Compound	Symmetry	Functional	Formation energy [eV/atom]
HfMoSb4	Cm, #8	DFT-HSE06	-0.28
Ag2SeCl6	R-3, #148	r2SCAN+D4	-0.55